{"compound": "InAlPSb", "space_group": "Pmm2, #25", "system": "-0.75% biaxial strain in the (010) plane", "method": "r2SCAN meta-GGA", "mean atomic volume [Å³ per atom]": 27.0}